Ir2MnHf3(1 1 0) surface in P4/mmm, #123, slab thickness = 6.9 Å by r2SCAN+rVV10 -> net magnetization 0.42 Bohr magnetons per atom
KCdFCl2 in P21/m by DFT (PBEsol) -> formation energy per atom -1.81 eV atom⁻¹
alpha-tungsten diphosphide, rhodium atom occupying a tungsten lattice site, 1/12 substitution by rev-vdW-DF2 (remark: doubtful: it includes the strain energy of another functional's geometry) -> substitution energy 0.40 eV
PtCo2Mo, (100) slab, thickness ≈ 7 Å, Ir substituted for the outermost Co by TM -> average DOS within approximately ±0.2 eV of the Fermi level 0.932 states/eV per atom, spin polarization P close to the Fermi level -16.43 %, largest local spin magnetic moment μ_spin 1.413 μ_B
Ga3Pd2RhSc3 in P-62m, #189, neutral missing palladium atom, supercell size: 27 atoms by r2SCAN meta-GGA -> average DOS within approximately ±0.4 eV of the Fermi level 0.583 states/eV per atom
IrAsTe(0 0 1) surface in P213, #198, slab thickness = 12.3 Å by mBEEF (remark: doubtful: it includes the strain energy of another functional's geometry) -> γ_surf 1.11 J/m2
MoTaS3Se in R3m, #160 by r2SCAN+D3(BJ) -> average DOS within approximately ±0.4 eV of the Fermi level 0.355 states/eV per atom
BiBaLi in P4/nmm, #129 by PET-OMAD-S (machine-learned potential) -> Voigt–Reuss–Hill shear modulus 17.46 GPa, Young's modulus (Voigt–Reuss–Hill average) 42.26 GPa, second-order elastic constant C11 54.55 GPa, second-order elastic constant C12 9.21 GPa, second-order elastic constant C13 12.92 GPa, second-order elastic constant C33 40.77 GPa
InNbMg2 in P4/mmm, #123, cadmium atom occupying an indium lattice site, 1/8 substitution by r2SCAN meta-GGA -> substitution energy 0.46 eV
Pb2MgI6 in C2/m, #12 by HISS+SOC -> calculated minimum direct band gap 2.796 eV
ordered GaP0.75As0.25 in P2221, #17, neutral missing gallium atom (next to 1 As and 3 P), 32-atom supercell, elemental reference states by r2SCAN meta-GGA -> formation energy 4.31 eV
Ag2GeTe3(1 0 0) surface in Imm2, #44, slab thickness = 8.9 Å by r2SCAN+SOC -> ionization potential 5.04 eV
Nb2ZrTe6 in C2/m, #12, freestanding sheet, number of layers: 2 by HSE06+D3(BJ) -> E_vac − E_F 4.93 eV
Cd4BeTe5 in Imm2, #44, neutral missing tellurium atom (next to 1 Be), supercell size: 30 atoms by evGW0@r2SCAN -> calculated widest DOS gap near the Fermi level E_F 1.959 eV, calculated gap between the highest occupied and lowest unoccupied levels 1.959 eV
Au2CoSc3 in P4/mmm, #123, zinc atom occupying a gold lattice site, 25% Zn doping by DFT (PBEsol) (remark: doubtful) -> total spin magnetic moment of the cell 0.969 μ_B
GaRu2V2(0 0 1) surface in Cmcm, #63, slab thickness = 8.3 Å by HSE06 hybrid DFT -> average DOS within approximately ±0.2 eV of the Fermi level 0.473 states/eV per atom